Within PBEsol ΔSCF on r²SCAN+rVV10 geometries, a C atom (bonded to 3 C) of intact adsorbed benzaldehyde on dried a-SiO2 with strained, exposed Si atoms and 1.4 free OH groups per nm² (θ = 0.69 nm⁻²) (remark: its lab check passed, but had no case like this; one small patch, and a learned potential made the glass; the surface is metastable, as it has a lower form; at best metastable, as a reacted form is lower) is found to have an EB(C 1s) (adsorbate-free surface E_vac = 0, calibrated to one experimental line) of 291.62 eV.